According to DFT (r2SCAN), ordered Pd5Zn0.5Cd0.5 (space group P4/mmm, tetragonal) has a density of states within about 0.4 eV of the Fermi level of 1.169 states/eV per atom and an energy of mixing from Pd5Zn and Pd5Cd in the P4/mmm structure of 16.95 meV/atom.

At the TM level, L12 TiIr3 (space group Pm-3m) shows a density of states within about 0.4 eV of the Fermi level of 0.729 states/eV per atom.

At the DFT (r2SCAN) level, vanadium on the manganese site in Hf2MnFeIr2Al2 (space group P-4m2, tetragonal) (1 in 4) shows a density of states within about 0.4 eV of the Fermi level of 0.453 states/eV per atom, a spin polarisation near the Fermi level of 19.66 %, a net spin moment of the cell of 17.73 μB and a largest spin moment on one atom of 3.917 μB.

At the r²SCAN+SOC level, TaIr (001) (space group Pmma, orthorhombic) (4.8 Å film) shows a density of states within about 0.4 eV of the Fermi level of 0.683 states/eV per atom.

According to DFT (r2SCAN), CaMnAsH (space group P4/nmm, tetragonal) has a density of states within about 0.4 eV of the Fermi level of 0.370 states/eV per atom, a spin polarisation near the Fermi level of -18.78 % and a largest spin moment on one atom of 4.140 μB.

At the MGGAC level, niobium on the chromium site in CrMnAl (space group I4mm, tetragonal) (1 in 9) shows a density of states within about 0.4 eV of the Fermi level of 0.597 states/eV per atom.

At the hybrid DFT (HSE06) level, Ti substituting for Sn in A15 Nb3Sn (space group Pm-3n) (1 in 8) shows a density of states within about 0.4 eV of the Fermi level of 0.870 states/eV per atom.

At the DFT-LDA level, Ba2CaMgN8 (space group C2, monoclinic) shows a density of states within about 0.4 eV of the Fermi level of 0.505 states/eV per atom.

According to r²SCAN+D3(BJ), tellurium on the titanium site in 1T-titanium diselenide (1 in 9) (remark: doubtful: the average over energy may be far from the value at the Fermi level itself, and can even change the other way) has a density of states within about 0.4 eV of the Fermi level of 0.245 states/eV per atom.

At the DFT (PBEsol) level, As substituting for Ge in FeAl6Ge2 (space group P31m) (1 in 12) (remark: doubtful: the cells may differ in a second way, such as a distortion that only some of them made, so their differences needn't come from the stated change) shows a density of states within about 0.4 eV of the Fermi level of 0.296 states/eV per atom.

At the BEEF-vdW level, V2MnSn3Si3 (space group C2, monoclinic) shows a density of states within about 0.4 eV of the Fermi level of 0.505 states/eV per atom, a spin polarisation near the Fermi level of -20.81 % and a largest spin moment on one atom of 1.677 μB.

At the optB86b-vdW level, sulfur on the nitrogen site (site 3 of 7) in V2W6CN7 (space group P3m1, trigonal) (14.3% S) shows a density of states within about 0.4 eV of the Fermi level of 0.449 states/eV per atom.

At the DFT (r2SCAN) level, CuCo2Sn2 (space group P2/c, monoclinic) shows a density of states within about 0.4 eV of the Fermi level of 0.535 states/eV per atom, a spin polarisation near the Fermi level of -15.68 % and a largest spin moment on one atom of 0.974 μB.

According to DFT (r2SCAN), phosphorus on the carbon site (site 2 of 3) in Ta4TiC5 (space group R-3m, rhombohedral) (1 in 20) has a density of states within about 0.4 eV of the Fermi level of 0.287 states/eV per atom.

At the SG4 level, a neutral tin antisite on the titanium site (8-fold site) in Ti5Sn3O (space group P63/mcm, hexagonal) (36-atom cell) shows a density of states within about 0.4 eV of the Fermi level of 0.717 states/eV per atom.

According to PBEsol+SOC, Rh3Pt12Cu (space group P4/mmm, tetragonal) has a density of states within about 0.4 eV of the Fermi level of 1.339 states/eV per atom.

According to BEEF-vdW, CdGeP2 (space group Cm) has a density of states within about 0.4 eV of the Fermi level of 0.246 states/eV per atom.

At the WC level, Ir7Al (space group Fm-3m, cubic) shows a density of states within about 0.4 eV of the Fermi level of 0.813 states/eV per atom.

According to r²SCAN+rVV10, FeGa (space group R-3m, rhombohedral) has a density of states within about 0.4 eV of the Fermi level of 0.449 states/eV per atom, a spin polarisation near the Fermi level of -57.34 % and a largest spin moment on one atom of 2.704 μB.

At the SG4 level, zirconium on the chromium site in cubic Laves phase TiCr2 (1 in 16) shows a density of states within about 0.4 eV of the Fermi level of 0.811 states/eV per atom.

According to hybrid DFT (HSE06), B4NP2As (space group Cm) has a density of states within about 0.4 eV of the Fermi level of 0.025 states/eV per atom.

At the DFT (r2SCAN) level, aluminum on the magnesium site in MgPt2 (space group I41/amd, tetragonal) (1 in 8) shows a density of states within about 0.4 eV of the Fermi level of 0.396 states/eV per atom.

According to rVV10, bismuth on the tin site (site 2 of 4) in VSn4S3Se7 (space group P3m1, trigonal) (1 in 12) has a density of states within about 0.4 eV of the Fermi level of 0.389 states/eV per atom, a spin polarisation near the Fermi level of 42.53 % and a largest spin moment on one atom of 1.498 μB.

According to rev-vdW-DF2, Pb substituting for Sn (site 6 of 8) in Au5Cu3Sn8 (space group P3m1) (1 in 24) has a density of states within about 0.4 eV of the Fermi level of 0.348 states/eV per atom.